Calculated properties

[HSE06 hybrid DFT] Th₅AsP₃ (Cm, No. 8): crystal density = 8.94 g cm⁻³, formation energy ΔEcp relative to the most competing phases = 79 meV atom⁻¹
[r2SCAN meta-GGA] SiI₂F₂ (010) (Fmm2, No. 42): surface formation energy = 0.02 J/m2